Calculated properties

PBEsol predicts that the band of the symmetric Mo-O stretch of O bonded to Ga and Mo (one mode per cell) at the reacting site after the step MoO2Cl2 → MoO2Cl* + Cl* on bare GaAs(110) surface (slab model with a cell area of 1.4 nm²) (remark: not checked against measurements; the product may have lower forms; rough, from few k-points) has an infrared intensity (per cell, summed over both in-plane directions) of 720 km/mol.
PBEsol predicts that the band of the rock of CH3 bonded to C (mixed with the rock of CH3 bonded to N; the higher in wavenumber of 2 such; 2 modes per cell) at the reacting site before the step N-Hf(NH2)(NEtMe)2* + NH3 → N-Hf(NH2)2(NEtMe)* + HNEtMe (earlier: Hf(NEtMe)4 binds at N-H and loses NEtMe as HNEtMe, then NH3 replaces the grafted group's NEtMe with NH2, releasing HNEtMe) on β-Si3N4(0001) with NH2 and NH coverages of 6.0 and 6.0 nm⁻² (slab model with a cell area of 1.5 nm²) (remark: not checked against measurements) has an infrared intensity (per cell, field normal to the surface) of 3.7 km/mol.
rev-vdW-DF2 predicts that the band of the rock of CH3 bonded to Al (the higher in wavenumber of 2 such; 2 modes per cell) at the reacting site after the step O-SiMe3* + AlMe3 → O-AlMe2* + SiMe4 (earlier: SiMe3(NMe2) binds at O-H and loses NMe2 as HNMe2) on hydroxylated α-Al2O3(0001) with a bridging OH density of 15.3 nm⁻² (slab model with a cell area of 1.4 nm²) (remark: not checked against measurements; the product may have lower forms) has an infrared intensity (per cell, field normal to the surface) of 14 km/mol.
PBEsol gives the band of the Ti-Cl stretch of Cl bonded to Mo and Ti (one mode per cell) at the reacting site before the step TiCl3* → TiCl2* + Cl* (earlier: TiCl4 dissociates at its bond to Cl) on Mo(110) with no preadsorbed species (slab model with a cell area of 1.1 nm²) (remark: not checked against measurements) an infrared intensity (per cell, field normal to the surface) of 2.7 km/mol.
PBEsol predicts that the band of the Si-O stretch of O bonded to C and Si (mixed with the O-C stretch of CH3 bonded to O; motion of the slab's own bonds; 8 modes per cell) on alpha-cristobalite SiO2 (101) surface carrying 4.9 × 10¹⁴ OCH3/cm² (slab model with a cell area of 1.6 nm²) (remark: not checked against measurements; less sure, as it couples to atoms that were held; rough, from few k-points) has an infrared intensity (per cell, summed over both in-plane directions) of 440 km/mol.
PBEsol gives the band of the torsion of OH bonded to Hf (mixed with the Hf-O stretch of OH bonded to Hf; one mode per cell) at the reacting site before the step OH* + MeSO3H → O3SMe* + H2O on hydroxylated monoclinic HfO2(-111) slab carrying 2.3 bridging and 2.3 terminal OH groups per square nanometer (slab model with a cell area of 1.3 nm²) (remark: not checked against measurements) an infrared intensity (per cell, field normal to the surface) of 39 km/mol.
r2SCAN+rVV10 gives the band of the rock of CH3 bonded to N (the highest in wavenumber of 4 such; one mode per cell) at the reacting site after the step SiMe3(NMe2) → SiMe3* + NMe2* on Cu(110) with no preadsorbed species (slab model with a cell area of 1.1 nm²) (remark: not checked against measurements; the product may have lower forms) an infrared intensity (per cell, field normal to the surface) of 1.1 km/mol.
r2SCAN+rVV10 gives the band of the antisymmetric S-H stretch of hydrogen-bonded SH2 bonded to Zn (one mode per cell) at the reacting site after the step S-H* + MoO2Cl2 → S-MoO2Cl* + HCl on zincblende ZnS(110) surface with one H2S adsorbed per surface Zn atom and 1/3 of the molecules dissociated to SH + H (slab model with a cell area of 1.2 nm²) (remark: not checked against measurements; the product may have lower forms) an infrared intensity (per cell, field normal to the surface) of 16 km/mol.
PBEsol gives the band of the C-H stretch of CH bonded to two C and Pt (the lower in wavenumber of 2 such; one mode per cell) at the reacting site after the step Pt(MeCp)Me3 → Pt(MeCp)Me2* + Me* on Ru(0001), with a quarter layer of O in hcp hollows (2×2) (slab model with a cell area of 1.0 nm²) (remark: not checked against measurements; the product may have lower forms) an infrared intensity (per cell, field normal to the surface) of 0.3 km/mol.
PBEsol predicts that the band of the bend of OH bonded to Hf and La (mixed with the bend of OH bonded to three La; one mode per cell) at the reacting site after the step O-H* + O-HfCl3* → (O)2HfCl2* + HCl (earlier: HfCl4 binds at O-H and loses Cl as HCl) on hydroxyl-terminated hexagonal La2O3(0001) with a surface OH density of 10.0 nm⁻² (slab model with a cell area of 1.2 nm²) (remark: not checked against measurements; one of several forms of this termination; the product may have lower forms) has an infrared intensity (per cell, field normal to the surface) of 16 km/mol.
PBEsol gives the band of the bend of OH bonded to Ga (the lower in wavenumber of 2 such; one mode per cell) at the reacting site before the step O-H* + SiMe3(NMe2) → O-SiMe3* + HNMe2 on amorphous InGaZnO4 surface with 6.9 OH groups per nm² (slab model with a cell area of 1.2 nm²) (remark: not checked against measurements; one small patch, and a learned potential made the glass; rough, from few k-points) an infrared intensity (per cell, summed over both in-plane directions) of 74 km/mol.
PBEsol predicts that the band of the antisymmetric deformation of CH3 bonded to Si (6 modes per cell) at the reacting site after the step O-H* + SiMe3(NMe2) → O-SiMe3* + HNMe2 on Si0.5Ge0.5(100) with OH bonded to each dimer's Si and H bonded to its Ge, alternating from side to side along the dimer row (slab model with a cell area of 1.2 nm²) (remark: not checked against measurements; one random arrangement of the alloy; the product may have lower forms) has an infrared intensity (per cell, field normal to the surface) of 12 km/mol.
r2SCAN+rVV10 predicts that the band of the O-H stretch of hydrogen-bonded OH bonded to two Zr (2 modes per cell) at the reacting site before the step O-H* + HfCl4 → O-HfCl3* + HCl on hydroxylated m-ZrO2(001) (7.5 μ-OH per nm²) (slab model with a cell area of 1.1 nm²) (remark: not checked against measurements) has an infrared intensity (per cell, field normal to the surface) of 9.3 km/mol.
rev-vdW-DF2 predicts that the band of the antisymmetric Ge-H stretch of GeH2 bonded to Ge (one mode per cell) at the reacting site after the step Ge2H6(g) → Ge2H5* + H* (at neighbouring atoms of two dimers in one row (bare Si and bare Si)) on clean Si(001)-(2×1) surface (slab model with a cell area of 2.4 nm²) (remark: not checked against measurements; the product may have lower forms) has an infrared intensity (per cell, field normal to the surface) of 0.8 km/mol.
PBEsol predicts that the band of the antisymmetric Mo-O stretch of O bonded to Mo and W (mixed with the W-O stretch of O bonded to Mo and W; one mode per cell) at the reacting site after the step MoO2Cl2 → MoO2Cl* + Cl* on bare monoclinic WO3(001) (1.1 nm² cell) (remark: not checked against measurements; the product may have lower forms; less sure, as it couples to atoms that were held; rough, from few k-points) has an infrared intensity (per cell, summed over both in-plane directions) of 730 km/mol.
PBEsol predicts that the band of the symmetric C-H stretch of CH3 bonded to Zn (one mode per cell) at the reacting site after the step Zn(CH3)2(g) + H* → ZnCH3* + CH4(g) (at a surface P atom; with one H on each dimer) on H/In0.5Ga0.5P(001)-2×2 (slab model with a cell area of 1.3 nm²) (remark: not checked against measurements; the product may have lower forms) has an infrared intensity (per cell, field normal to the surface) of 5.2 km/mol.